compound	symmetry	system	theory	remark	net moment [μB/atom]
FeTeBr	R3m	-	r²SCAN+rVV10	not the ground state; doubtful: it relaxed to a cell whose proportions differ from the given one's by over 8%	1.2
cubic manganese hexafluorotitanate	No. 225	-0.5% isotropic strain within the (111) plane	hybrid DFT (HSE06)	-	0.6
hexagonal Zr2FeN	No. 194	-	DFT (r2SCAN)	-	0.3
orthorhombic NdNi4Si	No. 65	-	DFT (PBEsol)	-	0.5
Sb2CrO2S3	I4/mmm	spins ferromagnetic	DFT (r2SCAN)	-	0.3
orthorhombic Cr2Se2ClI	No. 25	(001) plane strained biaxially by +3%, remaining dimensions unchanged	r²SCAN+rVV10	-	1.0
cubic SrCu3Ge4O12	No. 204	(001) plane strained biaxially by +2%, remaining dimensions unchanged	DFT (r2SCAN)	doubtful	0.1
orthorhombic Mn5B6	No. 65	ferromagnetic	DFT (r2SCAN)	-	1.0
CrPd8	I4/mmm	spins alternating (110) planes	hybrid DFT (HSE06)	-	0.0
tetragonal VFe6Ir	No. 123	-	r²SCAN+SOC	doubtful	1.8
monoclinic CoAgCu6	No. 10	-	DFT (PBEsol)	-	0.2
rhombohedral Ca2CoRh3	No. 166	-	AM05	-	0.3
orthorhombic SrNiO2	No. 63	lattice parameters set to SrZnO2 values	hybrid DFT (HSE06)	-	0.5
orthorhombic Zr2CrMnCo2	No. 63	+1.5% isotropic strain within the (100) plane	DFT (PBEsol)	doubtful	0.1
orthorhombic Mn2CoPd3	No. 65	lattice parameters set to Mn2CoNi3 values	DFT (r2SCAN)	-	1.7
ZnMnO3	Cmcm	-	vdW-DF2	-	0.6
orthorhombic Fe2S2ClI	No. 25	-	vdW-DF-C09	-	0.3
orthorhombic Co5Ni	No. 65	+0.8% [100] uniaxial strain	v2-sregTM	-	1.6
cubic Au7Co	No. 225	lattice parameters set to Ir7Co values	HLE17	-	0.2
cubic CrIr3	No. 221	-0.75% [111] uniaxial strain	hybrid DFT (HSE06)	-	0.4
tetragonal NbW2Co4	No. 107	-	DFT (r2SCAN)	-	1.0
cubic BeFe2Si	No. 225	-	DFT (PBEsol)	-	0.3
orthorhombic Mn3FeCo2Ni6	No. 25	-	hybrid DFT (HSE06)	-	1.8
tetragonal Co5Pd4	No. 139	-	DFT (LDA)	-	1.2